Calculated properties

DFT-r2SCAN run on antimony segregated at the Mo(001)∥TiN(001) coincidence interface, one solute atom per 0.79 nm², with TiN strained -0.7% and -0.7% to fit a 8:9 surface-cell match at 45° rotation (remark: this method missed its lab check; an idealized interface, with no sites tried inside the TiN) finished: Rice-Wang change in work of separation per solute atom, solute on the Mo fracture surface (negative if embrittling) = -2.17 eV, W_sep(segregated) − W_sep(clean), solute on the Mo free surface = -0.44 J/m²
DFT-PBEsol run on Mn substituting for Al at the coincidence interface of NiAl(110) with Si-terminated 3C-SiC(111), one solute atom per 1.16 nm², matched at 10:14 surface cells, rotated by 10.9°, SiC strained by 1.4% and -0.6% (remark: the same calculation in r2SCAN missed its lab check; an idealized interface, with no sites tried inside the SiC) finished: Rice-Wang strengthening energy per solute atom (positive = strengthening, negative = embrittling), solute remaining on the NiAl surface = 0.09 eV